First-principles data

- KNaLaNbO5 (space group P4/nmm, #129), (100) face, 5.8 Å thin film: PBEsol electron affinity 2.13 eV